Calculated properties

compound & symmetry & functional & remark & calculated E$_g$ [eV] \\
\hline
Al1 In3 O6 & Ia$\bar{3}$, No. 206 & hybrid DFT (HSE06) & - & 3.09 \\
As1 In1 Te3 & R3m, No. 160 & hybrid DFT (HSE06) & without spin-orbit coupling & 0.17 \\